Relaxed structures from a DFT study of MoCp(CO)2(NO) adsorbed on Mo(110) precovered with 4.6 O per nm²

They can include metastable forms and reference structures, such as a clean host or a free molecule. Learned potentials proposed many of the starting structures, and made any amorphous part.

A slab (C7H5Mo101NO11), relaxed in rev-vdW-DF2 with the first 50 atoms held:
125
Lattice="13.6343 0 0 -4.5448 12.8545 0 0 0 25" pbc="T T F"
Mo 0 0 6
Mo 2.727 0 6
Mo 5.454 0 6
Mo 8.181 0 6
Mo 10.907 0 6
Mo -0.909 2.571 6
Mo 1.818 2.571 6
Mo 4.545 2.571 6
Mo 7.272 2.571 6
Mo 9.998 2.571 6
Mo -1.818 5.142 6
Mo 0.909 5.142 6
Mo 3.636 5.142 6
Mo 6.363 5.142 6
Mo 9.089 5.142 6
Mo -2.727 7.713 6
Mo 0 7.713 6
Mo 2.727 7.713 6
Mo 5.454 7.713 6
Mo 8.181 7.713 6
Mo -3.636 10.284 6
Mo -0.909 10.284 6
Mo 1.818 10.284 6
Mo 4.545 10.284 6
Mo 7.272 10.284 6
Mo 0.909 1.286 8.226
Mo 3.636 1.286 8.226
Mo 6.363 1.286 8.226
Mo 9.089 1.286 8.226
Mo 11.816 1.286 8.226
Mo 0 3.856 8.226
Mo 2.727 3.856 8.226
Mo 5.454 3.856 8.226
Mo 8.181 3.856 8.226
Mo 10.907 3.856 8.226
Mo -0.909 6.427 8.226
Mo 1.818 6.427 8.226
Mo 4.545 6.427 8.226
Mo 7.272 6.427 8.226
Mo 9.999 6.427 8.226
Mo -1.818 8.998 8.226
Mo 0.909 8.998 8.226
Mo 3.636 8.998 8.226
Mo 6.363 8.998 8.226
Mo 9.089 8.998 8.226
Mo -2.727 11.569 8.226
Mo 0 11.569 8.226
Mo 2.727 11.569 8.226
Mo 5.454 11.569 8.226
Mo 8.181 11.569 8.226
Mo 10.036 2.601 10.424
Mo 3.679 5.117 10.427
Mo 9.12 5.141 10.428
Mo -1.79 5.162 10.411
Mo -0.92 10.293 10.446
Mo 1.798 10.256 10.407
Mo 4.528 10.284 10.436
Mo 9.984 10.29 10.421
Mo 3.61 12.809 10.43
Mo 2.716 -0.001 10.479
Mo 7.294 2.548 10.519
Mo -0.895 2.575 10.459
Mo 1.839 2.554 10.478
Mo 4.572 2.559 10.454
Mo 0.94 5.128 10.453
Mo 6.415 5.119 10.465
Mo -2.726 7.734 10.481
Mo -0.001 7.718 10.489
Mo 2.732 7.699 10.475
Mo 5.46 7.718 10.488
Mo 8.187 7.718 10.483
Mo 7.254 10.3 10.459
Mo 0.898 12.84 10.451
Mo 9.074 12.841 10.464
Mo 6.367 12.85 10.506
Mo 9.105 1.271 12.546
Mo 0.027 3.917 12.578
Mo 5.422 3.884 12.645
Mo 10.96 3.866 12.604
Mo -0.802 6.375 12.627
Mo 1.964 6.374 12.622
Mo 4.642 6.374 12.639
Mo 7.417 6.379 12.643
Mo 10.095 6.373 12.628
Mo 0.03 11.505 12.579
Mo 2.688 11.507 12.585
Mo 8.206 11.572 12.609
Mo 3.769 1.238 12.677
Mo 0.821 1.336 12.671
Mo 2.753 3.83 12.66
Mo -1.913 9.004 12.674
Mo 0.821 9.008 12.69
Mo 3.552 8.974 12.655
Mo 6.259 9.023 12.692
Mo 9.003 9.039 12.686
Mo -2.745 11.567 12.652
Mo 6.345 1.275 12.761
Mo 11.891 1.299 12.776
Mo 8.262 3.898 12.777
Mo 5.432 11.487 12.756
O 1.364 2.91 13.831
O -0.555 7.989 13.818
O 2.169 7.991 13.822
O 4.901 7.965 13.83
O 7.62 8.012 13.824
O 10.346 7.987 13.814
O -1.347 12.512 13.81
O 6.871 12.465 13.879
N 7.889 0.341 13.984
C 9.767 2.702 14.104
C 6.641 3.173 14.349
O 3.829 11.849 14.304
O 11.094 2.698 14.389
O 5.631 3.828 14.782
Mo 8.131 2.021 15.041
H 10.244 0.801 16.824
C 9.309 1.344 16.947
H 9.973 3.488 16.947
C 8.007 0.77 17.022
C 9.164 2.764 16.999
H 3.235 12.562 16.962
C 7.057 1.827 17.13
C 7.773 3.062 17.111
H 7.328 4.053 17.149
H 5.976 1.719 17.181

A slab (C7H5Mo101NO11), relaxed in rev-vdW-DF2 with the first 50 atoms held:
125
Lattice="13.6343 0 0 -4.5448 12.8545 0 0 0 25" pbc="T T F"
Mo 0 0 6
Mo 2.727 0 6
Mo 5.454 0 6
Mo 8.181 0 6
Mo 10.907 0 6
Mo -0.909 2.571 6
Mo 1.818 2.571 6
Mo 4.545 2.571 6
Mo 7.272 2.571 6
Mo 9.998 2.571 6
Mo -1.818 5.142 6
Mo 0.909 5.142 6
Mo 3.636 5.142 6
Mo 6.363 5.142 6
Mo 9.089 5.142 6
Mo -2.727 7.713 6
Mo 0 7.713 6
Mo 2.727 7.713 6
Mo 5.454 7.713 6
Mo 8.181 7.713 6
Mo -3.636 10.284 6
Mo -0.909 10.284 6
Mo 1.818 10.284 6
Mo 4.545 10.284 6
Mo 7.272 10.284 6
Mo 0.909 1.286 8.226
Mo 3.636 1.286 8.226
Mo 6.363 1.286 8.226
Mo 9.089 1.286 8.226
Mo 11.816 1.286 8.226
Mo 0 3.856 8.226
Mo 2.727 3.856 8.226
Mo 5.454 3.856 8.226
Mo 8.181 3.856 8.226
Mo 10.907 3.856 8.226
Mo -0.909 6.427 8.226
Mo 1.818 6.427 8.226
Mo 4.545 6.427 8.226
Mo 7.272 6.427 8.226
Mo 9.999 6.427 8.226
Mo -1.818 8.998 8.226
Mo 0.909 8.998 8.226
Mo 3.636 8.998 8.226
Mo 6.363 8.998 8.226
Mo 9.089 8.998 8.226
Mo -2.727 11.569 8.226
Mo 0 11.569 8.226
Mo 2.727 11.569 8.226
Mo 5.454 11.569 8.226
Mo 8.181 11.569 8.226
Mo 10.023 2.607 10.424
Mo 12.704 2.603 10.427
Mo -1.782 5.155 10.407
Mo 9.115 5.154 10.446
Mo 1.809 10.255 10.419
Mo 4.546 10.29 10.426
Mo 9.98 10.29 10.405
Mo 3.613 12.826 10.424
Mo 2.725 0 10.477
Mo 10.911 0.007 10.504
Mo 13.607 0.02 10.477
Mo 4.584 2.54 10.45
Mo 1.806 2.571 10.457
Mo 7.293 2.567 10.5
Mo 3.627 5.125 10.452
Mo 6.381 5.123 10.459
Mo 0.914 5.151 10.477
Mo -2.719 7.719 10.466
Mo 0.015 7.711 10.5
Mo 2.729 7.71 10.474
Mo 5.452 7.706 10.473
Mo 8.176 7.714 10.483
Mo -0.932 10.283 10.46
Mo 7.263 10.302 10.477
Mo 0.895 12.84 10.464
Mo 9.093 1.247 12.545
Mo 0.805 1.349 12.585
Mo 2.782 3.804 12.571
Mo 0.042 3.93 12.628
Mo 5.405 3.882 12.627
Mo 10.954 3.905 12.596
Mo 4.629 6.415 12.645
Mo 10.069 6.389 12.588
Mo 3.548 8.985 12.635
Mo 6.226 9.039 12.628
Mo -1.912 9.122 12.602
Mo 2.768 11.49 12.571
Mo 8.177 11.527 12.615
Mo -2.786 11.597 12.65
Mo 0.13 11.574 12.617
Mo 3.567 1.295 12.689
Mo 8.197 3.853 12.75
Mo 7.362 6.385 12.696
Mo -0.97 6.512 12.652
Mo 0.838 9.042 12.687
Mo 9.097 9.002 12.658
Mo 6.35 1.232 12.823
Mo 11.879 1.345 12.778
Mo 1.939 6.404 12.779
Mo 5.446 11.464 12.79
O 2.098 0.372 13.811
O 1.476 4.766 13.838
O 5.963 7.373 13.822
O 8.78 7.374 13.826
O -0.616 8.118 13.819
O 4.841 0.308 13.9
O 2.226 8.082 13.869
O 6.893 12.485 13.87
N 7.93 0.305 14.007
C 9.725 2.722 14.087
C 6.582 3.095 14.328
O 3.852 11.813 14.336
O 11.058 2.729 14.364
O 5.579 3.773 14.754
Mo 8.114 2.01 15.04
H 10.261 0.902 16.863
H 9.903 3.58 16.92
C 8.024 0.803 17.047
C 9.308 1.417 16.966
C 9.117 2.832 16.985
H 3.285 12.588 17.008
C 7.041 1.831 17.123
C 7.717 3.088 17.081
H 7.24 4.065 17.091
H 5.963 1.688 17.159

A slab (C7H5Mo101NO11), relaxed in rev-vdW-DF2 with the first 50 atoms held:
125
Lattice="13.6343 0 0 -4.5448 12.8545 0 0 0 25" pbc="T T F"
Mo 0 0 6
Mo 2.727 0 6
Mo 5.454 0 6
Mo 8.181 0 6
Mo 10.907 0 6
Mo -0.909 2.571 6
Mo 1.818 2.571 6
Mo 4.545 2.571 6
Mo 7.272 2.571 6
Mo 9.998 2.571 6
Mo -1.818 5.142 6
Mo 0.909 5.142 6
Mo 3.636 5.142 6
Mo 6.363 5.142 6
Mo 9.089 5.142 6
Mo -2.727 7.713 6
Mo 0 7.713 6
Mo 2.727 7.713 6
Mo 5.454 7.713 6
Mo 8.181 7.713 6
Mo -3.636 10.284 6
Mo -0.909 10.284 6
Mo 1.818 10.284 6
Mo 4.545 10.284 6
Mo 7.272 10.284 6
Mo 0.909 1.286 8.226
Mo 3.636 1.286 8.226
Mo 6.363 1.286 8.226
Mo 9.089 1.286 8.226
Mo 11.816 1.286 8.226
Mo 0 3.856 8.226
Mo 2.727 3.856 8.226
Mo 5.454 3.856 8.226
Mo 8.181 3.856 8.226
Mo 10.907 3.856 8.226
Mo -0.909 6.427 8.226
Mo 1.818 6.427 8.226
Mo 4.545 6.427 8.226
Mo 7.272 6.427 8.226
Mo 9.999 6.427 8.226
Mo -1.818 8.998 8.226
Mo 0.909 8.998 8.226
Mo 3.636 8.998 8.226
Mo 6.363 8.998 8.226
Mo 9.089 8.998 8.226
Mo -2.727 11.569 8.226
Mo 0 11.569 8.226
Mo 2.727 11.569 8.226
Mo 5.454 11.569 8.226
Mo 8.181 11.569 8.226
Mo 4.582 2.548 10.433
Mo 1.843 2.564 10.446
Mo 10.019 2.607 10.413
Mo -1.788 5.149 10.415
Mo 9.116 5.143 10.43
Mo -0.928 10.296 10.444
Mo 1.804 10.261 10.401
Mo 4.547 10.291 10.448
Mo 7.264 10.289 10.436
Mo 9.968 10.291 10.44
Mo 3.605 12.822 10.426
Mo 2.722 0.005 10.474
Mo -0.906 2.566 10.467
Mo 7.289 2.551 10.511
Mo 0.926 5.134 10.472
Mo 3.654 5.127 10.466
Mo 6.406 5.113 10.46
Mo -2.717 7.723 10.485
Mo 0.015 7.715 10.488
Mo 2.73 7.71 10.482
Mo 5.461 7.713 10.482
Mo 8.182 7.712 10.487
Mo 0.902 12.837 10.453
Mo 6.372 12.845 10.485
Mo 9.079 12.851 10.493
Mo 0.863 1.304 12.642
Mo 3.66 1.265 12.65
Mo 9.17 1.252 12.552
Mo 2.804 3.716 12.581
Mo 0.091 3.899 12.616
Mo 5.44 3.882 12.649
Mo 10.982 3.91 12.601
Mo -0.859 6.437 12.629
Mo 4.665 6.394 12.624
Mo 7.401 6.378 12.65
Mo 10.106 6.388 12.632
Mo 3.537 8.954 12.644
Mo 0.056 11.524 12.579
Mo 2.675 11.502 12.589
Mo 6.391 1.265 12.748
Mo 11.819 1.368 12.7
Mo -1.935 9.045 12.685
Mo 0.826 9.017 12.672
Mo 6.27 9.034 12.698
Mo 8.989 9.057 12.695
Mo -2.687 11.491 12.679
Mo 5.44 11.495 12.661
Mo 8.137 11.585 12.675
Mo 8.265 3.887 12.775
Mo 1.933 6.373 12.796
O 1.532 4.713 13.841
O -0.578 8.022 13.823
O 4.896 8.002 13.828
O 7.625 8.01 13.827
O 10.336 8.008 13.823
O -1.343 12.487 13.814
O 13.203 0.339 13.858
O 2.152 8.03 13.865
N 7.948 0.313 13.963
C 9.784 2.726 14.102
C 6.645 3.114 14.337
O 3.882 11.81 14.271
O 11.109 2.77 14.392
O 5.646 3.788 14.774
Mo 8.158 1.997 15.03
H 10.229 0.756 16.863
H 10.007 3.447 16.945
C 7.987 0.767 17.021
C 9.302 1.317 16.959
C 9.183 2.74 16.994
H 3.195 12.564 16.971
H 5.974 1.759 17.142
C 7.058 1.843 17.106
C 7.797 3.065 17.085
H 7.371 4.064 17.106

A slab (C7H5Mo101NO11), relaxed in rev-vdW-DF2 with the first 50 atoms held:
125
Lattice="13.6343 0 0 -4.5448 12.8545 0 0 0 25" pbc="T T F"
Mo 0 0 6
Mo 2.727 0 6
Mo 5.454 0 6
Mo 8.181 0 6
Mo 10.907 0 6
Mo -0.909 2.571 6
Mo 1.818 2.571 6
Mo 4.545 2.571 6
Mo 7.272 2.571 6
Mo 9.998 2.571 6
Mo -1.818 5.142 6
Mo 0.909 5.142 6
Mo 3.636 5.142 6
Mo 6.363 5.142 6
Mo 9.089 5.142 6
Mo -2.727 7.713 6
Mo 0 7.713 6
Mo 2.727 7.713 6
Mo 5.454 7.713 6
Mo 8.181 7.713 6
Mo -3.636 10.284 6
Mo -0.909 10.284 6
Mo 1.818 10.284 6
Mo 4.545 10.284 6
Mo 7.272 10.284 6
Mo 0.909 1.286 8.226
Mo 3.636 1.286 8.226
Mo 6.363 1.286 8.226
Mo 9.089 1.286 8.226
Mo 11.816 1.286 8.226
Mo 0 3.856 8.226
Mo 2.727 3.856 8.226
Mo 5.454 3.856 8.226
Mo 8.181 3.856 8.226
Mo 10.907 3.856 8.226
Mo -0.909 6.427 8.226
Mo 1.818 6.427 8.226
Mo 4.545 6.427 8.226
Mo 7.272 6.427 8.226
Mo 9.999 6.427 8.226
Mo -1.818 8.998 8.226
Mo 0.909 8.998 8.226
Mo 3.636 8.998 8.226
Mo 6.363 8.998 8.226
Mo 9.089 8.998 8.226
Mo -2.727 11.569 8.226
Mo 0 11.569 8.226
Mo 2.727 11.569 8.226
Mo 5.454 11.569 8.226
Mo 8.181 11.569 8.226
Mo 10.003 2.622 10.401
Mo 3.636 5.144 10.428
Mo -1.799 5.151 10.391
Mo 9.093 5.156 10.44
Mo 2.73 7.711 10.446
Mo 1.827 10.249 10.393
Mo 0.907 12.831 10.437
Mo 3.607 12.831 10.419
Mo 2.711 0.01 10.507
Mo 10.898 0.006 10.468
Mo 13.616 0.01 10.52
Mo 1.832 2.571 10.484
Mo 4.558 2.559 10.45
Mo 7.267 2.569 10.505
Mo 12.724 2.571 10.477
Mo 0.911 5.143 10.479
Mo 6.371 5.131 10.457
Mo 0.001 7.715 10.471
Mo 5.461 7.703 10.468
Mo 8.17 7.715 10.474
Mo 10.892 7.725 10.469
Mo -0.926 10.296 10.464
Mo 4.561 10.291 10.472
Mo 7.274 10.291 10.461
Mo 9.958 10.305 10.465
Mo 9.132 1.258 12.54
Mo 5.371 3.914 12.616
Mo 10.911 3.941 12.595
Mo -0.031 3.977 12.607
Mo 4.55 6.448 12.649
Mo 10.053 6.403 12.569
Mo -1.824 9.049 12.573
Mo 3.51 8.959 12.562
Mo 6.269 9.075 12.645
Mo 0.116 11.511 12.562
Mo 2.685 11.51 12.593
Mo 3.7 1.207 12.668
Mo 6.36 1.276 12.739
Mo 11.75 1.404 12.683
Mo 2.745 3.775 12.673
Mo 1.9 6.362 12.665
Mo 7.327 6.412 12.674
Mo -0.975 6.479 12.657
Mo 0.928 8.96 12.652
Mo 5.429 11.485 12.7
Mo 8.075 11.662 12.695
Mo 0.829 1.346 12.78
Mo 8.191 3.872 12.75
Mo 9.076 9.045 12.776
Mo -2.659 11.468 12.828
O 2.334 2.138 13.843
O 1.391 4.808 13.845
O 5.912 7.421 13.798
O 8.764 7.36 13.822
O -0.479 8.056 13.816
O -1.206 12.382 13.843
O 13.065 0.441 13.889
O 9.437 10.713 13.872
N 7.935 0.304 13.956
C 9.694 2.764 14.093
C 6.545 3.089 14.3
O 3.879 11.81 14.293
O 11.017 2.818 14.388
O 5.557 3.787 14.734
Mo 8.077 2.004 15.013
H 10.065 0.658 16.862
C 9.176 1.277 16.95
H 10.014 3.357 16.913
C 7.828 0.813 17.017
C 9.147 2.704 16.97
H 2.969 12.627 16.98
H 5.882 1.931 17.122
C 6.969 1.946 17.089
C 7.784 3.118 17.056
H 7.422 4.143 17.065
